r2SCAN + Boltzmann transport with electron-phonon scattering gives cubic ScCu4In intermetallic (space group F-43m) (remark: this method missed its lab check on Hall coefficients for a constant mean free path) a normal Hall coefficient at 295 K (low field, negative for n-type conduction) of -203 ×10⁻¹⁰ m³/C and a phonon-limited Hall mobility μH at 295 K of 680 cm2/V·s.
GGA-PBEsol gives hexagonal Co (cobalt metal) (space group P6_3/mmc) (constant hydrostatic P = 8 GPa, tension ∥ [2-1-10], other σij relaxed, σ and ε referenced to the state under P alone) a smallest cobalt–cobalt separation at maximum stress between atoms that were neighbours at zero strain of 2.4 Å and a length of the longest original Co–Co bond at the stress maximum of 2.64 Å.
r²SCAN predicts that phosphorus at the coincidence-lattice interface of molybdenum (110) with the nitrogen-terminated (111) face of TiN (most compressed Mo site, solute density 1/0.98 nm⁻², coincidence cell 14:13, twist 0.8°, ε(TiN) = 0.2%, -2.7%) (remark: not checked against measurements; an idealized interface, with no sites tried inside the TiN) has a segregation energy relative to a substitutional site in bulk Mo (negative = favorable segregation) of 1.08 eV.
HSE06 (partly with r2SCAN force constants) + T-matrix and Boltzmann transport gives Co on Ga's site in ZnInGaO4 (space group R3m) (ordered model, neutral, 2 unpaired electrons, 1e20 defects/cm³) (remark: the same calculation in r2SCAN missed its lab check; leaves out scattering by the defect's spin or reorientation; the real, disordered material conducts heat much less well) a mean phonon-defect scattering rate τ⁻¹ at 0.5 THz from the force-constant perturbation VK alone of 0.0015 ns⁻¹, a mean phonon-defect scattering rate τ⁻¹ at 1 THz from the force-constant perturbation VK alone of 0.018 ns⁻¹, a mean phonon-defect scattering rate τ⁻¹ at 1.5 THz from the force-constant perturbation VK alone of 0.082 ns⁻¹, a mean phonon-defect scattering rate τ⁻¹ at 2 THz from the force-constant perturbation VK alone of 0.25 ns⁻¹, a mean phonon-defect scattering rate τ⁻¹ at 3 THz from the force-constant perturbation VK alone of 17 ns⁻¹ and a mean phonon-defect scattering rate τ⁻¹ at 4 THz from the force-constant perturbation VK alone of 6.8 ns⁻¹.
transition-state theory on optB88-vdW//r2SCAN+rVV10 gives the reaction C6H6N* + H* → aniline at a full inhibitor layer of aniline (bound by aniline + OH* → C6H6N* + H2O; 3.6 per nm²) on wurtzite-type CoO(0001) surface with a bridging OH coverage of 5.7 nm⁻² (model of the native oxide of Co) (A = 1.40 nm² per cell) (remark: r2SCAN+rVV10 missed its lab check on layers' densities and losses; a lower path may exist; this method nearly closes the oxide's gap) a kB T² d ln k_fwd/dT at 250 °C of 0.69 eV, a log10 k_fwd (k_fwd in s⁻¹) at 250 °C of 6.0 and a log10 of the backward rate constant (s⁻¹) at 250 °C of 10.2.
DLPNO-CCSD(T)/CBS//B3LYP-D4 plus ωB97M-V/SMD solvation predicts that the reaction H3PO4 + Si(OH)3(NHSiF3) → SiF3(NH2) + Si(OH)3(OP(O)(OH)2) in water (purely implicit solvation in pure water, undissociated molecules at 1 M) (remark: checked against only a few measurements) has a change in Gibbs energy on reaction at 25 °C of -38.3 kJ mol⁻¹.
r2SCAN+rVV10 predicts that the reaction Ge-H* + SiH3Me → Ge-SiH2Me* + H2 (SiH3Me = methylsilane) on H/Ge(100)-(2×1) at one H per dimer atom (A = 1.28 nm² per cell) (remark: other bonds change too) has a bond distance of the new Si-Ge bond in the final state of 2.39 Å.
transition-state theory on HSE06-D3(BJ)//r2SCAN+rVV10 gives the reaction O-H* + Ru(tmm)(CO)3 → O-Ru(CO)3(tmm·H)* (Ru(tmm)(CO)3 = tricarbonyl(trimethylenemethane)ruthenium) at a full inhibitor layer of trimethoxy(propyl)silane (bound by Si(nPr)(OMe)3 + H* → SiC5H13O2* + CH4O; 2.0 per nm²), less one molecule per cell, on OH-terminated a-WO3 (4.1 OH/nm²) as a model for tungsten native oxide (1.46 nm² supercell, gas pressure 10 Pa) (remark: not checked against measurements; an unconfirmed saddle; one patch of a glass that a learned potential made; the product can fall back, so it assumes a further step that takes 1 s; with estimated vibrations) a log₁₀ of the net reaction rate per surface site (s⁻¹) at 150 °C, side reactions ignored of -5.8, a log₁₀ of the net reaction rate per surface site (s⁻¹) at 250 °C, side reactions ignored of -7.4 and a log₁₀ of the net reaction rate per surface site (s⁻¹) at 350 °C, side reactions ignored of -8.4.
RPBE on rescaled r2SCAN geometries predicts that neutral v_C in hexagonal V2AlC (vanadium aluminium carbide) (space group P6_3/mmc) (referenced to elemental C) (remark: not checked against measurements) has a defect formation enthalpy ΔHf of 2.40 eV.
HISS predicts that an O vacancy near the interface of amorphous SiO2 on amorphous InGaZnO4 (model 2) (0.5 Å into the amorphous SiO2 from interface 2, total charge +2, reaction: H in the O vacancy + H on a nearby anion → the vacancy + H2) (remark: one path at one site in one model; the reactants have a lower arrangement; not checked against measurements) has a forward activation energy of 0.32 eV and an energy difference between final and initial states, E_f − Ei of -0.25 eV.
PBEsol on rescaled r2SCAN geometries predicts that B trapped at a vacancy of Ti in TiN (space group Fm-3m) (B next to 3 N, including the vacancy's formation, B taken from B2H6 with release of H2, removed Ti referred to the pure element) (remark: not checked against measurements) has an energy of solution ΔE_sol (ZPE not included) of 4.53 eV and an energy of dissolution (r2SCAN ZPVE included) of 4.24 eV.
LDA on r2SCAN+rVV10 geometries predicts that a (0001)-cut slab of B4 (wurtzite, P63mc) GaN with 3 cationic layers and vacuum on both sides (2×2 surface unit cell, area 35 Å², 3 F⁻ added to the positively charged face and an equal number of H⁺ to the negatively charged face) (remark: not checked against measurements; sensitive to the arrangement of H) has a vacuum level difference between the polar faces (positive minus negative) of 3.23 eV.